First-principles data

ordered Al₀.₇₅Ga₀.₂₅O (C2, No. 5) was studied in vdW-DF (remark: doubtful), where its mean electron mass equals 0.95 electron masses.